According to r2SCAN on r2SCAN+rVV10 geometries, a surface Si atom (bonded to 3 O, and to C of the adsorbate; 1.4 Å below the adsorbate-free surface's top heavy atom) beside reacted CF2 (turned into CHF2O (with OH from the slab, on Si)) on SiO<sub>2</sub>(101) (α-cristobalite, single SiOH: 4.9 nm⁻²) (at a coverage of 0.61/nm²) (remark: other products may be lower) has a Bader atomic charge q(Si) in the electronic ground state of 3.13 e and a net Bader charge of the core-ionized silicon atom, core-hole charge included of 3.03 e. According to HSE06, C on Si's site next to interstitial H in beta-Si3N4 (P63/m) (net spin 1 μB at charge -2 and 0 μB at charge -3, in a metastable form at charge -2) (remark: one charge is never the lowest (negative U); the carrier changes its orbital on the way; such barriers missed their lab check, and real ones can be far lower) has a classical barrier for electron capture at charge state -2 (configuration-coordinate diagram) of 0.06 eV, an E<sub>b</sub> (Marcus), electron capture, q = -2 of 0.01 eV and a hole capture barrier from Marcus theory (initial charge state -3) of 0.26 eV. At the PBE0-D3(BJ) level, the gas-phase reaction LuBr3 → LuBr2 + Br (remark: not checked against measurements) shows a bond dissociation energy at 298 K (as an enthalpy) of 435.5 kJ mol⁻¹ and a ΔS<sub>rxn</sub> at 298 K and 1 bar of 138 J/(mol K). According to DD-r2SCAN, Si<sub>Ga</sub>-v<sub>O</sub> in GaInO<sub>4</sub>Zn (P2/m, #10) (cations ordered, energetically most favourable configuration at each charge) (remark: the pair may not be bound; its two charges lie on unlike sites or axes; not checked against measurements) has a (3+/1+) level relative to the valence band maximum of 2.77 eV, a shift per unit pressure of the (+3/+1) defect level measured from the valence band edge, E<sub>T</sub> − E<sub>V</sub> of -48 meV/GPa and a pressure dependence of the (+3/+1) level depth below E<sub>C</sub>, d(E<sub>C</sub> − E<sub>T</sub>)/dP of 71 meV/GPa. At the PBE0-D3(BJ)/SMD//B3LYP-D4 level, the aqueous cleavage of the Si-Si bond of Si(OH)F2-SiH3 (a cluster model of silicon) by HF (3 further explicit waters, etchant at 1 mol/L, associative path) (remark: this method missed its lab check; the change with temperature is unreliable) shows a log10 of the pseudo-first-order Eyring rate constant per bond in s⁻¹ at 80 °C and 1 mol/L etchant of -3.0. At the HSE06 level, an O vacancy with added NH near the interface of amorphous Al2O3 on amorphous InGa3Zn2O8 (0.3 Å into the amorphous InGa3Zn2O8 from interface 1) (remark: one site in one model; the passivant doesn't stay bonded at the defect; this method missed its lab check) shows a (+1/0) charge transition level above the VBM of amorphous InGa<sub>3</sub>Zn<sub>2</sub>O<sub>8</sub> of 1.06 eV. At the r²SCAN level, interstitial hydrogen in amorphous indium gallium zinc oxide (In:Ga:Zn = 2:3:1) (remark: a learned potential made the glass; not checked against measurements) shows a site-to-site standard deviation of the minimum single-hop proton migration barrier to another O, q = +1 of 0.26 eV. According to r²SCAN, an In atom (bonded to 6 O; 3.83 Å from the defect) at an O vacancy holding one H (charge -1; as H on metal; the missing O was bonded to 1 Ga and 2 Zn; nearest metals Zn at 1.6 Å, Zn at 1.9 Å, Ga at 2.0 Å, Zn at 2.9 Å and Ga at 3.3 Å) in amorphous In-Ga-Zn oxide (In:Ga:Zn = 1:1:2) (remark: such values missed their lab check, which had only other elements; a learned potential made the glass; it may ionize in a larger cell; metals trap two of the electrons, and in HSE06 such forms are almost never as stable as charge +1) has a C_Q (e²qQ/h) of ¹¹⁵In of -162 MHz and a η<sub>Q</sub> of 0.81. At the r²SCAN level, the Σ13 (510)[001] symmetric tilt grain boundary in diamond-cubic Si (remark: not checked against measurements; a lower structure may exist) shows a work of separation (W<sub>sep</sub>) of 2.78 J/m^2. According to scalar-relativistic r2SCAN, an isolated neutral H–Na atom pair (putative electronic ground state) has a HOMO eigenvalue at an interatomic distance of 0.05 Å of -4.73 eV, a HOMO eigenvalue at an interatomic distance of 0.07 Å of -4.69 eV, a HOMO eigenvalue at an interatomic distance of 0.1 Å of -4.66 eV, a HOMO eigenvalue at an interatomic distance of 0.125 Å of -4.65 eV, a HOMO eigenvalue at an interatomic distance of 0.15 Å of -4.64 eV and a HOMO eigenvalue at an interatomic distance of 0.2 Å of -4.63 eV. According to B3LYP-D4/C-PCM with no outer waters, aqueous [Hf(C2H3O2)(OH)3(H2O)2] (distorted octahedral, singlet, ligand bound by 1 carboxyl O; ligand, in any protonation state: acetate) has a Hf–O(carboxyl) bond length of 2.156 angstrom, a shortest Hf–OH bond length of 2.003 angstrom, a longest Hf–O(hydroxo) distance of 2.012 angstrom, a shortest Hf–O(water) distance of 2.292 angstrom and a longest Hf–water bond distance of 2.351 angstrom. According to r²SCAN, Al substituting for Ni at the Σ5 (310)[001] symmetric tilt grain boundary in fluorite NiSi2 (most stable site, one solute atom per 0.92 nm²) has a distance between the aluminum solute and its closest nickel neighbor of 2.33 angstrom, a distance between the aluminum solute and its closest silicon neighbor of 2.42 angstrom, a Bader charge on the Al solute atom of 2.08 e and a Voronoi atomic volume of segregated Al of 15.2 Å³. According to r2SCAN on r2SCAN+rVV10 geometries, a Cl atom (in C3H7Cl2Si; bonded to Si, and to Ru of the surface; one of 2 alike) of reacted Si(nPr)Cl3 (split into C3H7Cl2Si (on Ru) and Cl (on Ru)) on clean Ru(0001) surface (at a coverage of 0.99/nm²) (remark: other products may be lower) has a Bader atomic charge q(Cl) in the electronic ground state of -0.68 e, a net Bader charge of the core-ionized chlorine atom, core-hole charge included of -0.09 e and a core-hole-induced increase in the adsorbate's Bader electron count (overestimates CT) of 0.64. At the PBEsol level, the [1-12] step on the (110) surface of Cu (Fm-3m, #225) (non-reconstructed (5 3 -1) vicinal slab, 1 ML step height, 4.1 Å terrace width) (remark: rough, as it depends on the slab's thickness; such dipoles came out smaller than the few measured ones) shows a step-induced dipole moment μ per edge repeat (μ > 0 lowers the work function) of 0.014 D. At the r2SCAN+rVV10 level, HfO<sub>2</sub> in the tetragonal P42/nmc structure with Er replacing 6.25% of the cations, charge-balanced by vacancies on 1.56% of the O sites (coherent with the (111) plane of the polar phase at -2% biaxial strain, in its own most stable orientation, one SQS supercell (Hf<sub>30</sub>Er<sub>2</sub>O<sub>63</sub>)) (remark: the tetragonal cell is distorted, and is tetragonal only on average) shows a mean atomic charge of Er from Bader analysis of 2.23 e, a mean atomic charge of Hf from Bader analysis of 2.73 e and a mean atomic charge of O from Bader analysis of -1.37 e. According to r2SCAN+rVV10, the band of the N-C stretch of CH2 bonded to C and N (mixed with the N-C stretch of CH3 bonded to N; skeletal bend at Hf bonded to Ge and three N; one mode per cell) at the reacting site after the step Ge-H* + Hf(NEtMe)4 → Ge-Hf(NEtMe)3* + HNEtMe on H–Ge(100)(2×1) with one Ge–H bond per dimer atom (cell area 1.3 nm²) (remark: the product may have lower forms) has a harmonic vibrational wavenumber ν̃ of 1176 cm-1. At the PBE0-D3(BJ)//ωB97X-D3(BJ) level, the gas-phase abstraction Ir(MeCp)(chd) + CH3 → Ir(cyclo[C(CH2)CHCHCHCH])(chd) + CH4 (chd: 1,3-cyclohexadiene) (remark: the same calculation in ωB97M-V missed its lab check on activation energies) shows a doublet TS enthalpy relative to isolated reactants (T = 298 K) of 29.4 kJ mol⁻¹. According to BEEF-vdW on rescaled rev-vdW-DF2 geometries, the Si-terminated tetragonal MoSi<sub>2</sub>(112) surface with one Si atom at 2.5 Å depth replaced by O (remark: the same calculation in rev-vdW-DF2 missed its lab check on pure metals; metastable, as a structure with a displaced host atom lies over 1 eV lower) has an E<sub>sub</sub> (O from H<sub>2</sub>O(g) − H<sub>2</sub>(g), Si to Si(s)) of 3.26 eV and a segregation energy relative to the equivalent site 4.4 Å below the surface (negative if this site is favored) of -0.40 eV. At the r²SCAN level, antipolar orthorhombic (Pbca) ZrO2 with La on 3.12% of the cation sites, Ga on 3.12% of the cation sites and compensating vacancies on 1.56% of the O sites (stress-free, one quasi-random Zr30LaGaO63 cell) (remark: not checked against measurements) shows a shortest axis of the pseudocubic unit cell of 5.049 angstrom, a middle pseudocubic lattice parameter of 5.110 angstrom and a longest pseudocubic lattice parameter of 5.268 angstrom. According to r2SCAN+rVV10//rev-vdW-DF2, SiH2N(CH3)2 adsorbed on Ni-terminated δ-Ni2Si(100) (axes b < a < c) (remark: the same calculation in rev-vdW-DF2 missed its lab check) has a formation energy relative to CH<sub>4</sub>(g), NH<sub>3</sub>(g), SiH<sub>4</sub>(g) and H<sub>2</sub>(g) of -0.95 eV. According to r²SCAN, an O atom (bonded to 2 In and 1 Zn; 1.93 Å from the defect) at interstitial H (charge -1; as a hydroxyl; nearest metals In at 2.6 Å, In at 2.7 Å, In at 2.7 Å, Zn at 2.8 Å and Ga at 2.9 Å) in amorphous mixed oxide of indium, gallium and zinc in the atomic proportions 5:1:6 (remark: such values missed their lab check; a learned potential made the glass; metals trap two of the electrons, and in HSE06 such forms are almost never as stable as charge +1; includes a lasting rearrangement of the glass) has a ¹⁷O quadrupolar coupling constant C_Q of 3.71 MHz and a η<sub>Q</sub> of 0.31. According to rev-vdW-DF2, the reaction AlHI* → AlH* + I* on Al/Rh-terminated RhAl(110) has a breaking Al-I bond distance at the TS of 2.73 angstrom, a magnitude of the TS imaginary frequency with the slab atoms held fixed of 33 cm-1, a Bader charge on the adsorbate in the transition state (net) of 0.51 e and a ΔE<sub>ZPE</sub>‡ for the forward reaction of -0.01 eV. At the rev-vdW-DF2 level, the reaction MoF<sub>5</sub>(g) + 5/4 CH<sub>3</sub>OH(g) → Mo(s) + 5/4 CO(g) + 5 HF(g) (remark: this method missed its lab check, putting depositions too far uphill) shows an electronic energy of reaction of 2.59 eV, a free energy of reaction, ΔG<sub>r</sub>, at 200 °C and a partial pressure of 1 bar for each gas of -0.07 eV, a free energy of reaction, ΔG<sub>r</sub>, at 300 °C and a partial pressure of 1 bar for each gas of -0.58 eV and a free energy of reaction, ΔG<sub>r</sub>, at 400 °C and a partial pressure of 1 bar for each gas of -1.08 eV. According to scalar-relativistic Hartree-Fock, an isolated pair of neutral V and Pd atoms (lowest electronic state found, relative to the separate atoms) (remark: not checked against measurements) has an E<sub>int</sub> at R = 2 Å of 1.002 eV.